First-principles data

Task: estimate the r2SCAN result for Y6Mg23Sb in Fm-3m.
Answer: V/N 24.6 Å³ per atom

Q: What does HSE06 give for monoclinic BiS2Sc in No. 15?
A: The calculated SOC-corrected band gap is 0.00 eV.

Q: What does r2SCAN give for tetragonal Hf2MgNZr in No. 123?
A: The Vzz at the N nucleus is 0.87 ×10²¹ V/m², the electric field gradient asymmetry η at the nitrogen nucleus is 0.00, the unsigned quadrupole coupling constant (QCC) of N is 0.432 MHz and the highest-frequency N NQR line is 0.324 MHz.

Q: What does r2SCAN give for AgZnAsO4 in I-4?
A: The second-order elastic constant C16 is 1.2 GPa.

Q: What does r2SCAN give for orthorhombic Ag7LaZn5 in No. 44?
A: The second-order elastic constant C11 is 149 GPa, the second-order elastic constant C12 is 66.9 GPa, the second-order elastic constant C13 is 61.7 GPa, the second-order elastic constant C22 is 145 GPa, the second-order elastic constant C23 is 66.8 GPa and the second-order elastic constant C33 is 155 GPa.

Task: estimate the r2SCAN result for YPtIn4 in Cmcm.
Answer: density of states at the Fermi level 0.23 per eV per atom

Task: estimate the r2SCAN result for tetragonal CaCm2S4 in No. 122.
Answer: largest sphere-integrated spin magnetic moment 6.71 μ_B, average spin splitting within 1 eV below the valence band maximum 0.052 eV, average spin splitting within 1 eV above the conduction band minimum 0.012 eV and stabilization energy of the best altermagnetic state over the best competing magnetic state 2.9 meV per magnetic atom

Q: What does r2SCAN give for rhombohedral Al10Sr7 in No. 166?
A: The L* is 79, the a* value is 0.00, the yellowness (b*) is 3 and the C* value in CIELAB color space is 3.